| formula | system | theory | remark | activation energy relative to the separately adsorbed reactants [eV] |
|---|---|---|---|---|
| reaction Rh(acac)(cod)* + O* → Rh(CH3C(O)CHC(CH2)O)(cod)* + OH* on Rh(111) precovered with 5.1 O per nm² | 1.57 nm² cell, acac: acetylacetonate, cod: 1,5-cyclooctadiene | r2SCAN+rVV10//rev-vdW-DF2 | the same calculation in rev-vdW-DF2 missed its lab check on clean surfaces' barriers; the slab's lower magnetic state isn't used | 0.75 |
| the reaction Ru(dmbd)(CO)3* + O* → Ru(CH3C(CH2)C(CH2)CH2)(CO)3* + OH* on Ru(10-15) precovered with 5.9 O per nm² | 1.69 nm² cell, dmbd: 2,3-dimethylbutadiene | optB88-vdW//rev-vdW-DF2 | the same calculation in rev-vdW-DF2 missed its lab check on clean surfaces' barriers; the search may have missed a lower arrangement of the layer | 1.58 |
| surface reaction NH3* + F* → NH2* + HF* on D0₂₃-structured ZrAl3(110) terminated by Al | - | rev-vdW-DF2 | this method missed its lab check; a lower minimum lies just before the saddle | 1.60 |
| *CHCHCHCHCCH + *O → *CHCHCCHCCH + *OH on Ir(100) | - | rev-vdW-DF2 | this method missed its lab check | 1.28 |